Computed values

Mg2Cu3Ga [R-3m] by r2SCAN meta-GGA → ρ_calc 5.90 g/cm³, decomposition energy (negative if stable) 7 meV atom⁻¹, cohesive energy 3.22 eV atom⁻¹, D(EF) 0.25 per eV per atom
Cu3Mg [P63/mmc] by r2SCAN meta-GGA → ρ_calc 6.87 g/cm³, decomposition energy (negative if stable) 57 meV atom⁻¹, cohesive energy 3.39 eV atom⁻¹, D(EF) 0.25 per eV per atom
Ga2Mo3NbTi2 [C2] by r2SCAN meta-GGA → ρ_calc 8.14 g/cm³, cohesive energy 5.05 eV atom⁻¹, D(EF) 0.909 per eV per atom
LiInF2 [I4/mcm] by r2SCAN+rVV10 → ρ_calc 4.71 g/cm³, decomposition energy (negative if stable) 108 meV atom⁻¹, cohesive energy 3.97 eV atom⁻¹
CdPrRbS3 [P63mc] by r2SCAN meta-GGA → ρ_calc 4.22 g/cm³, decomposition energy (negative if stable) 25 meV atom⁻¹
Hf7CeO16 [P1] by r2SCAN meta-GGA → ρ_calc 9.56 g/cm³, decomposition energy (negative if stable) 35 meV atom⁻¹, cohesive energy 7.67 eV atom⁻¹
Rh2NiY3 [Pnma] by r2SCAN meta-GGA → ρ_calc 7.04 g/cm³, decomposition energy (negative if stable) 31 meV atom⁻¹, cohesive energy 5.32 eV atom⁻¹, D(EF) 0.46 per eV per atom
La3Se4 [I-43d] by r2SCAN meta-GGA → ρ_calc 6.45 g/cm³, decomposition energy (negative if stable) 18 meV atom⁻¹, cohesive energy 5.43 eV atom⁻¹, D(EF) 0.97 per eV per atom
Ba5C24F8 [P-3] by r2SCAN meta-GGA → ρ_calc 3.79 g/cm³, decomposition energy (negative if stable) 22 meV atom⁻¹, cohesive energy 6.77 eV atom⁻¹, D(EF) 0.06 per eV per atom
CdCa4Si7 [P-6m2] by r2SCAN meta-GGA → ρ_calc 3.05 g/cm³, decomposition energy (negative if stable) 58 meV atom⁻¹, cohesive energy 3.88 eV atom⁻¹, D(EF) 0.38 per eV per atom
K2CuVS4 [Fddd] by r2SCAN meta-GGA → ρ_calc 2.67 g/cm³, cohesive energy 3.94 eV atom⁻¹
YSb3Se6 [P21/m] by r2SCAN meta-GGA → ρ_calc 5.34 g/cm³, decomposition energy (negative if stable) 14 meV atom⁻¹, cohesive energy 3.44 eV atom⁻¹
RuFe3B16 [P2/m] by r2SCAN meta-GGA → ρ_calc 4.96 g/cm³, decomposition energy (negative if stable) 62 meV atom⁻¹, cohesive energy 6.03 eV atom⁻¹, D(EF) 0.25 per eV per atom
Mg2Si [R-3] by r2SCAN meta-GGA → ρ_calc 1.76 g/cm³, decomposition energy (negative if stable) 211 meV atom⁻¹, cohesive energy 2.69 eV atom⁻¹, D(EF) 0.44 per eV per atom; vs expt.: Mg2Si (fluorite, Fm-3m): density 1.94 g/cm³ (293 K)
Al5SiAs4 [R3m] by r2SCAN meta-GGA → ρ_calc 3.34 g/cm³, cohesive energy 3.81 eV atom⁻¹, D(EF) 0.202 per eV per atom
TiZr6N6H2 [R-3m] by r2SCAN meta-GGA → ρ_calc 6.80 g/cm³, decomposition energy (negative if stable) 33 meV atom⁻¹, D(EF) 0.20 per eV per atom
Mn2CrO6 [P42/mnm] by r2SCAN+U → ρ_calc 5.12 g/cm³, decomposition energy (negative if stable) 14 meV atom⁻¹
Sc2Si3O9 [P-1] by r2SCAN meta-GGA → ρ_calc 3.29 g/cm³, decomposition energy (negative if stable) 22 meV atom⁻¹, cohesive energy 6.73 eV atom⁻¹
SnNiLi2O4 [P2/m] by r2SCAN+U → ρ_calc 5.43 g/cm³, decomposition energy (negative if stable) 20 meV atom⁻¹
PdHgAs [I4/mmm] by GGA-PBEsol → ρ_calc 11.14 g/cm³, decomposition energy (negative if stable) 102 meV atom⁻¹, D(EF) 0.32 per eV per atom
BiCoSb2 [Immm] by r2SCAN+rVV10 → ρ_calc 8.85 g/cm³, decomposition energy (negative if stable) 58 meV atom⁻¹, cohesive energy 3.33 eV atom⁻¹
Ta2Mo3 [I4/mmm] by r2SCAN meta-GGA → ρ_calc 13.13 g/cm³, decomposition energy (negative if stable) -4 meV atom⁻¹, cohesive energy 6.76 eV atom⁻¹, D(EF) 0.55 per eV per atom
Ti5Ca4N9 [C2/m] by r2SCAN meta-GGA → ρ_calc 4.11 g/cm³, decomposition energy (negative if stable) 30 meV atom⁻¹, cohesive energy 5.80 eV atom⁻¹, D(EF) 0.15 per eV per atom
SrPbLuTaO6 [P21] by r2SCAN meta-GGA → ρ_calc 8.83 g/cm³, decomposition energy (negative if stable) 6 meV atom⁻¹, cohesive energy 6.44 eV atom⁻¹
Mg6Pd3Sn [P4/mmm] by r2SCAN meta-GGA → ρ_calc 5.26 g/cm³, decomposition energy (negative if stable) 51 meV atom⁻¹, cohesive energy 3.05 eV atom⁻¹, D(EF) 0.33 per eV per atom
As4S4 [I-42m] by r2SCAN+rVV10 → ρ_calc 3.39 g/cm³, decomposition energy (negative if stable) 29 meV atom⁻¹, cohesive energy 3.20 eV atom⁻¹; vs expt.: As4S4 (pararealgar, P21/c): density 3.5 g/cm³ (from X-ray cell)
Nb3TaCu2O11 [P-1] by r2SCAN+U → ρ_calc 6.01 g/cm³
SnAl3KP4 [P3m1] by r2SCAN+rVV10 → ρ_calc 2.88 g/cm³, decomposition energy (negative if stable) 21 meV atom⁻¹, cohesive energy 3.93 eV atom⁻¹
HgPt5Ba2 [P2/m] by r2SCAN meta-GGA → ρ_calc 11.85 g/cm³, decomposition energy (negative if stable) 50 meV atom⁻¹, cohesive energy 4.75 eV atom⁻¹, D(EF) 0.43 per eV per atom
HgSrNaKSbAs [Pmc21] by r2SCAN meta-GGA → ρ_calc 5.14 g/cm³, decomposition energy (negative if stable) 1 meV atom⁻¹, cohesive energy 2.37 eV atom⁻¹
Al4CuLu [I4/mmm] by r2SCAN meta-GGA → ρ_calc 5.86 g/cm³, decomposition energy (negative if stable) 25 meV atom⁻¹, cohesive energy 4.13 eV atom⁻¹, D(EF) 0.21 per eV per atom
Os7V [P-6m2] by r2SCAN meta-GGA → ρ_calc 20.50 g/cm³, cohesive energy 7.70 eV atom⁻¹, D(EF) 0.69 per eV per atom